When ordered Zr0.5Ti0.5Sb0.5As0.5 [P63mc] is calculated with DFT-r2SCAN, the states at Fermi level with spin-orbit coupling is 0.33 per eV per atom.

We ran DFT-r2SCAN on the Hf-Co-Pt compound Hf2CoPt9 [P4/mmm] and found that its states at Fermi level with spin-orbit coupling is 0.55 per eV per atom and its cohesive energy with spin-orbit coupling is 6.03 eV/atom.

When Rb6SnF12 (rubidium tin fluoride) [R-3] is calculated with DFT-r2SCAN, the states at Fermi level with spin-orbit coupling is 0.76 per eV per atom.

When the Sc-Co-Sn compound Sc2Co2Sn [Immm] is calculated with DFT-r2SCAN, the states at Fermi level with spin-orbit coupling is 0.49 per eV per atom.

We ran DFT-r2SCAN on MnGaAm3S7 [P63] and found that its states at Fermi level with spin-orbit coupling is 0.77 per eV per atom.

We ran DFT-r2SCAN on the Ba-Sr-Ca-Au compound Ba2SrCaAu [P4/mmm] and found that its states at Fermi level with spin-orbit coupling is 0.74 per eV per atom.

When Ba4Re6O19 [I23] is calculated with DFT-r2SCAN, the states at Fermi level with spin-orbit coupling is 0.29 per eV per atom.

We ran DFT-r2SCAN on Pd5PbSi (palladium lead silicide) [P4/mmm] and found that its states at Fermi level with spin-orbit coupling is 0.15 per eV per atom.

When Hf2ZrRhAu2Al3 [Amm2] is calculated with DFT-r2SCAN, the states at Fermi level with spin-orbit coupling is 0.43 per eV per atom.

When the Ti-Ru-Pt compound TiRuPt [Cm] is calculated with DFT-r2SCAN, the states at Fermi level with spin-orbit coupling is 0.57 per eV per atom and the cohesive energy with spin-orbit coupling is 6.02 eV/atom.

When BaPtPbH2 [P63/mmc] is calculated with DFT-r2SCAN, the states at Fermi level with spin-orbit coupling is 0.30 per eV per atom.

When CsAmSe2 [R-3m] is calculated with r2SCAN+rVV10, the states at Fermi level with spin-orbit coupling is 0.69 per eV per atom.

When Sc4Sb3Se [Cmmm] is calculated with DFT-r2SCAN, the states at Fermi level with spin-orbit coupling is 0.29 per eV per atom.

We ran DFT-r2SCAN on Na3PaZr2Se6 (sodium protactinium zirconium selenide) [P-1] and found that its states at Fermi level with spin-orbit coupling is 0.27 per eV per atom.

When the Ba-Au compound Ba3Au8 [Immm] is calculated with DFT-r2SCAN, the states at Fermi level with spin-orbit coupling is 0.29 per eV per atom.

We ran r2SCAN+rVV10 on the Na-Ti-Bi compound NaTi3Bi5 [P6/mmm] and found that its states at Fermi level with spin-orbit coupling is 0.57 per eV per atom.